DFT results

crystal, symmetry, functional, nearest neighbours (Pt–Al) [Å], nearest neighbours (Mg–Al) [Å]
Al3PtMg2, P6_3/mmc, r²SCAN, 2.60, 3.04